Computed values

With r2SCAN, we obtain for WCoB2 (Pnma) an E_f of -0.3 eV/atom. With r2SCAN, we obtain for Mn2Fe2O5 (Cmcm) an E_f of -1.8 eV/atom.